Computed values

According to rev-vdW-DF2, trimethylsilyldimethylamine adsorbed on unpassivated iridium (111) (molecular adsorption, coverage 0.98 nm⁻²) has a d_min(N_ads-Ir_surf) of 2.36 Å.